First-principles data

BePt on top of amorphous ZrO2
functional: r²SCAN with HSE06 band edges
remark: a learned potential made the glass; doubtful
hole barrier height: 3.755 eV